Computed values

crystal, space group, system, method, result
AgNaTe, #62, temperature: 600, "PET-OMAD, anharmonic (SCPH), on a structure that the potential relaxed and DFT didn't", "static frequency of the softest supercell mode at 600 K from SCPH with an MLIP 22 1/cm; lowest static phonon frequency among unit-cell-doubling modes at 600 K from SCPH using a machine-learning interatomic potential 22 1/cm; lowest static optical phonon frequency at Γ (SCPH, ML potential, 600 K) 32 1/cm; anharmonicity measure σ^A at 600 K (SCPH, MLIP) 0.53; SCPH atomic volume at 600 K using a machine learning interatomic potential 25.72 A^3/atom; SCPH phonon free energy at 600 K using a machine learning interatomic potential -236.7 meV per atom"
BaSn4Te5, #87, temperature: 600, "PET-MAD, anharmonic (SCPH), on a structure that the potential relaxed and DFT didn't", "static frequency of the softest supercell mode at 600 K from SCPH with an MLIP 11 1/cm; lowest static phonon frequency among unit-cell-doubling modes at 600 K from SCPH using a machine-learning interatomic potential 13 1/cm; lowest static optical phonon frequency at Γ (SCPH, ML potential, 600 K) 11 1/cm; static frequency of the lowest Γ-point optical phonon, if polar, at 600 K from SCPH with a machine-learned potential 11 1/cm; anharmonicity measure σ^A at 600 K (SCPH, MLIP) 0.57; SCPH atomic volume at 600 K using a machine learning interatomic potential 36.52 A^3/atom"